DFT results

We ran rMS-RPBEl on the Ru(Nb)^{0} defect (14-fold site) in Nb3MoRu2 (P4/mmm, No. 123) (24 atoms per supercell, pure elements as reference) and found that its formation energy is 1.13 eV.

We ran HSE06+D3(BJ) on the Bi(Se) defect (site 2 of 2) in NbSe2 (P6_3/mmc, No. 194) (1 of 32 replaced) (remark: doubtful: the cells may differ in a second way, such as a distortion that only some of them made, so their differences needn't come from the stated change) and found that its substitution energy is 1.83 eV.

We ran DFT-PBEsol on TiIn2 (Cmmm, No. 65) and found that its lowest optical phonon at the zone centre (negative if imaginary) is 93.70 cm⁻¹.

We ran DFT-HSE06 on the Pt(Ru) defect in TaRuCu (I4mm, No. 107) (1 of 9 replaced) and found that its density of states within about 0.4 eV of the Fermi level is 0.346 states/eV per atom.

When a two-dimensional (2D) nanosheet of MnAsS4 (C2/m, No. 12) (1 monolayer) is calculated with r2SCAN+rVV10, the formation energy is -0.44 eV/atom.

We ran DFT-r2SCAN on a (010) slab of MgInBr3 (Pnma, No. 62) (film 3.9 angstroms in thickness) and found that its ionization potential is 6.44 eV.

We ran DFT-PBEsol on the N(O) defect (site 2 of 2) in Y3VO6 (R-3, No. 148) (1 of 24 replaced) and found that its density of states within about 0.4 eV of the Fermi level is 0.317 states/eV per atom, its spin polarisation near the Fermi level is 99.91 %, its net spin moment of the cell is 7 μB and its largest spin moment on one atom is 1.635 μB.

When the V(O)^{0} defect (next to 1 B and 1 P) in SrBPO5 (P3_121, No. 152) (24-atom host supercell) is calculated with HISS, the calculated widest gap near the Fermi level is 7.325 eV and the calculated gap between filled and empty levels is 7.325 eV.

When N substituting for C in TiTa2C2 (C2/c) (1 in 12) is calculated with DFT-r2SCAN, the lattice constant a is 5.364 Å, the lattice constant b is 9.299 Å, the lattice constant c is 5.375 Å, the mean distance from the doped site to its 6 nearest neighbours is 2.166 Å and the change in volume per atom is -0.562 %.

We ran r2SCAN+rVV10 on a (110) slab of Ti2MnIn (P4/mmm, No. 123) (film 8.5 angstroms in thickness) and found that its calculated band gap is 0.00 eV.

We ran DFT-HSE06 on a (0001) thin film of Fe2Co2Ge (approximately 12 Å thick, indexed in the ordered unit cell, with Ni on the outermost Fe sites) and found that its largest spin moment on one atom is 3.097 μB.

We ran DFT-HSE06 on the Mo(Zr) defect in ZrSe3 (P2_1/m, No. 11) (1 of 12 replaced) (remark: doubtful) and found that its net spin moment of the cell is 2 μB.

We ran DFT-PBEsol on Fe3CoPd4Mn4Ni4 (P2/m, No. 10) (remark: doubtful) and found that its magnetic moment is 0.61 μB/atom.

When Pb7Ge5O16 (Pm, No. 6) is calculated with MACE-MPA-0 (machine-learned potential) (remark: doubtful: it relaxed to a cell whose proportions differ from the given one's by over 8%), the volume is 18.2 Å³/atom.

We ran DFT-HSE06 on a (101) slab of tetragonal FeSi2 (film 7.1 angstroms in thickness) (remark: doubtful: it includes the strain energy of another functional's geometry) and found that its surface energy is 1.80 J/m2.

We ran DFT-r2SCAN on the V(W)^{0} defect (site 3 of 3) in ordered W0.75Mo0.25 (C2/m, No. 12) (32-atom host supercell) and found that its mean outward shift of the defect site's first shell of neighbours is -0.016 Å and its largest shift of a host atom is 0.038 Å.

When the V(Ta)^{0} defect in Ta2TiO6 (P4_2/mnm, No. 136) (36-atom host supercell) is calculated with DFT-r2SCAN, the mean outward shift of the defect site's first shell of neighbours is 0.213 Å and the largest shift of a host atom is 0.285 Å.

When BaIrNiAs2 (I-4m2, No. 119) is calculated with MACE-MPA-0 (machine-learned potential), the lowest optical phonon at the zone centre (negative if imaginary) is 62.79 cm⁻¹.

When a (10-10) slab of La3ZnAl3Si2 (P-62m, No. 189) (film 18.7 angstroms in thickness) is calculated with mBEEF, the density of states within about 0.2 eV of the Fermi level is 0.327 states/eV per atom.

We ran TM on Mg3CdCu6Si2 (P3m1, No. 156) (remark: doubtful: it includes the strain energy of another functional's geometry) and found that its formation energy is -0.21 eV/atom.

When the V(Cd)^{0} defect (site 2 of 3) in MgCd3S3Se (Pm, No. 6) (32-atom host supercell) is calculated with DFT-r2SCAN, the mean outward shift of the defect site's first shell of neighbours is -0.409 Å and the largest shift of a host atom is 0.883 Å.

We ran DFT-r2SCAN on the (11-20) surface of HfMoN2 (P-6m2) (7.3 Å film) and found that its work function is 4.16 eV.

We ran DFT-r2SCAN on the Cd(Zn) defect in YInZnS3 (Cmcm, No. 63) (1 of 6 replaced) and found that its substitution energy is 0.58 eV.

When a (11-20) slab of MgCd3SeTe3 (P3m1, No. 156) (film 6.8 angstroms in thickness) is calculated with DFT (LDA) (remark: doubtful: it includes the strain energy of another functional's geometry), the surface energy is 0.39 J/m2.

When a neutral Sc-on-Rh antisite in Sc2Rh6B (Fm-3m) (36-atom cell) is calculated with r2SCAN+SOC, the density of states within about 0.4 eV of the Fermi level is 0.666 states/eV per atom.

When a (10-10) slab of MgScGa (P-62m, No. 189) (film 18.1 angstroms in thickness) is calculated with DFT-HSE06, the density of states within about 0.2 eV of the Fermi level is 0.351 states/eV per atom.

We ran MACE-MPA-0 (machine-learned potential) on ordered Ge0.5Si0.5O2 (Pc, No. 7) and found that its volume is 16.3 Å³/atom.

We ran r2SCAN-L on the V(Se)^{0} defect (next to 2 Cu and 2 Ge) in Cu2GeSe3 (P31m, No. 157) (36 atoms per supercell, pure elements as reference) (remark: doubtful: it includes the strain energy of another functional's geometry) and found that its formation energy is 0.27 eV.

When the Vac(V)^{0} defect in Cr2MoVO6 (R3, No. 146) (40-atom host supercell) is calculated with DFT-r2SCAN, the density of states within about 0.4 eV of the Fermi level is 0.239 states/eV per atom, the spin polarisation near the Fermi level is -99.27 %, the net spin moment of the cell is 8.998 μB and the largest spin moment on one atom is 2.687 μB.

We ran DFT-HSE06 on a (11-20) slab of LaAuO (R-3m, No. 166) (film 8.1 angstroms in thickness) and found that its ionization potential is 3.89 eV.

We ran DFT-HSE06 on the (010) surface of HgTl2SnI4 (C2/m) (4.6 Å film) and found that its electron affinity is 2.92 eV.

We ran DFT-HSE06 on a (100) slab of CdZn2O3 (I-4m2, No. 119) (film 9.9 angstroms in thickness) and found that its mean distance to the nearest neighbour is 1.973 Å, its distance between the film's outermost nuclei is 8.468 Å and its shortest distance between two atoms is 1.861 Å.